Computed values

the fcc Cu(111) / about 5 Å of melt-quenched TiN / fcc Cu(111) junction, the lowest in energy of 3 small samples, listed from the bottom up, close-packed rows parallel, the two leads aligned / r2SCAN (remark: a learned potential made the glass; the film has reacted with the leads) / net Bader charge per area of the lower Cu: -2.7 e/nm² / net Bader charge per area of the TiN: 2.5 e/nm² / net Bader charge per area of the upper Cu: 0.2 e/nm²
fcc Cu(111) / bcc W(110) junction, listed from the bottom up, matched at 10:8 surface cells, strained by up to 1.2%, each crystal's close-packed rows turned from the last one's by 6° / r2SCAN (remark: an idealized interface) / net Bader charge per area of the lower Cu: -2.1 e/nm² / net Bader charge per area of the upper W: 2.1 e/nm²